First-principles data

We ran DD-RSH-CAM on In_{Al} in alpha-AlF3 (remark: this charge state isn't settled) and found that its nearest-neighbour In–F distance, charge state +1 is 1.94 angstrom, its magnitude of the In displacement from its lattice site for defect charge +1 is 0.23 angstrom, its nearest-neighbour In–F distance, charge state 0 is 2.00 angstrom, its magnitude of the In displacement from its lattice site for defect charge 0 is 0.00 angstrom, its nearest-neighbour In–F distance, charge state -2 is 2.14 angstrom and its magnitude of the In displacement from its lattice site for defect charge -2 is 0.69 angstrom.